Simulation summary

At the ωB97M-V with measured sublimation enthalpies level, the reaction MoO2(acac)2(g) + Zn(C2H5)2(g) → Mo(s) + Zn(g) + CHCCCH(g) + 2 C2H4(g) + 6 CO(g) + 7 H2(g) (acac: acetylacetonate) (remark: this method missed its lab check) shows a reaction enthalpy at 298 K of 12.53 eV. According to ωB97M(2) with measured sublimation enthalpies, the reaction Ru(MeCp)2(g) + 12 O2(g) → Ru(s) + 12 CO2(g) + 7 H2(g) (remark: the same calculation in ωB97M-V missed its lab check) has a reaction enthalpy at 298 K of -49.21 eV.